Simulation summary

* low-density a-InGaZnO4 (ρ = 4.75 g/cm³), Zn atom (bonded to 4 O; 2.47 Å from the defect) at interstitial H (charge +1; as a hydroxyl; nearest metals Zn at 2.5 Å, In at 2.6 Å, Zn at 2.6 Å, In at 2.8 Å and In at 3.0 Å): DFT-r2SCAN (remark: such values missed their lab check; a learned potential made the glass) quadrupole coupling C_Q of ⁶⁷Zn -23.5 MHz, field-gradient asymmetry η 0.51